HfSiC2 (R3m) / rSCAN (remark: doubtful) / hole mass (harmonic mean over directions) 1.124 m_e
MgCd2Zn3O6 (Cm), +2.4% biaxial strain in the (100) plane / DFT (LDA) / hole mass (harmonic mean over directions) 0.364 m_e